{"formula": "reaction Ti(CH3)2Cp2* → Ti(CH3)Cp2* + CH3* on Si-terminated C54-TiSi2(111)", "xc": "RPBE//rev-vdW-DF2", "remark": "the barrier may be too low, as DFT didn't follow the whole path", "energy of the transition state relative to the gas-phase reactant [eV]": 0.50}
{"formula": "rhodium (Rh)", "sg": "Fm-3m", "case": "Ni_Rh at the (111) CTB", "xc": "RPBE on r²SCAN geometries", "remark": "not checked against measurements; this method finds another magnetic state", "segregation energy (on the site nearest the fault plane, negative if bound) [eV]": -0.041, "segregation energy (on the lowest site near the fault, negative if bound) [eV]": -0.017}
{"formula": "dissociation of adsorbed cyclo[C(CH2CH3)(SiCl)CHCHCHCH] into adsorbed EtCp and SiCl on the Ni/Si-terminated (111) surface of NiSi", "xc": "harmonic transition-state theory on r²SCAN+rVV10//rev-vdW-DF2", "remark": "the same calculation in rev-vdW-DF2 missed its lab check on barriers; the surface itself rearranges", "log10 of the forward rate constant in s⁻¹ (200 °C)": 6.2, "log10 of the forward rate constant in s⁻¹ (300 °C)": 7.5, "log10 of the forward rate constant in s⁻¹ (400 °C)": 8.4}
{"formula": "SrTiO3 (perovskite, 8 f.u. cell, 4 La in place of Sr, 4 Al in place of Ti)", "case": "one quasi-random cell, stress-free, space group Cc, pseudocubic axes a ≤ b ≤ c, single domain at 0 K and fixed strain", "xc": "DFT (PBEsol)", "remark": "the same calculation in r2SCAN+rVV10 missed its lab check; omits the quantum motion that keeps real SrTiO3 non-polar", "lowest principal static permittivity": 42.1, "middle principal static permittivity": 44.3, "highest principal static permittivity": 56.2}
{"formula": "the gas-phase dissociative electron attachment e⁻ + BaMe2 → BaMe + CH3⁻", "xc": "r²SCAN-D4//ωB97X-D3(BJ)", "remark": "not checked against measurements", "thermochemical threshold energy at 0 K [eV]": 2.03}
{"formula": "polar orthorhombic Hf0.5Zr0.5O2 (space group Pca2_1) with 12.5% of the cations replaced by Ga and 12.5% by Ta", "case": "no applied stress, one quasirandom Hf12Zr12Ga4Ta4O64 supercell, single-domain homogeneous reversal by way of the T phase (P4_2/nmc)", "xc": "r²SCAN+rVV10", "remark": "the tetragonal structure is distorted", "mean travel of the anions relative to the cations [Å]": 0.373, "effective charge of an anion over its travel [e]": -1.95}
{"formula": "am-InGaZnO4", "case": "O atom (neighbours Ga at 1.80 Å (which has 4 O), Ga at 1.98 Å (5 O), In at 2.15 Å (6 O)), quenched sample no. 6, free of defects, convolved with a 1 eV broadening function, energies calibrated on the observed peak of ZnO", "xc": "r²SCAN with half a core hole", "remark": "such values missed their lab check; a learned potential made the glass", "onset of the O K-edge absorption (where the cross-section reaches 0.25 Mb) [eV]": 532.21, "centroid of the O K-edge absorption (over 528 to 548 eV) [eV]": 539.00, "peak energy of the O K-edge absorption (1st of 3 peaks) [eV]": 535.0, "peak energy of the O K-edge absorption (2nd of 3 peaks) [eV]": 537.2, "peak energy of the O K-edge absorption (3rd of 3 peaks) [eV]": 540.5}
{"formula": "reaction Si(OH)F2-SiH3 + OH⁻ (Si-Si cleavage, aqueous, Si cluster model)", "case": "3 additional explicit water molecules, 1 M etchant, associative mechanism", "xc": "LC-ωPBE-D3(BJ)/SMD//B3LYP-D4", "remark": "this method missed its lab check", "Gibbs energy of the reactant complex relative to the separated reactants (25 °C) [kJ/mol]": -25.9, "Gibbs energy of the first transition state relative to the separated reactants (Si-O forms and 2 H transfers, 25 °C) [kJ/mol]": 24.0, "Gibbs energy of the intermediate relative to the separated reactants (adduct, 25 °C) [kJ/mol]": -44.9, "Gibbs energy of the second transition state relative to the separated reactants (Si-Si breaks and H transfer, 25 °C) [kJ/mol]": 20.5, "Gibbs energy of the product complex relative to the separated reactants (25 °C) [kJ/mol]": -151.5}